Calculated properties

formula & case & functional & remark & result \\
\hline
monoclinic hafnium(IV) oxide & (W_{Hf}–V_{Hf}) defect complex, net spin 2 μB at charge +2 and 1 μB at charge +1 & HISS & the same atoms are lower as another defect; the pair isn't bound at some charges; such values missed their lab check & vertical PL energy, conduction band electron captured by the defect at q = +2 3.36 eV \\
monoclinic zirconium(IV) oxide & As_{O} center, on the O site with 4 Zr neighbours at a mean 2.21 Å, net spin 0 μB at charge +5 and 1 μB at charge +4, in a metastable form at charge +5 & DD-r²SCAN & it has rearranged away from the named sites; one charge is never the lowest (negative U); an unsure charge correction; the host also self-traps holes; such values missed their lab check & vertical photoluminescence energy for hole capture at charge +4 0.38 eV; E_abs for hole photoemission to the valence band from q = +5 (vertical) 4.89 eV \\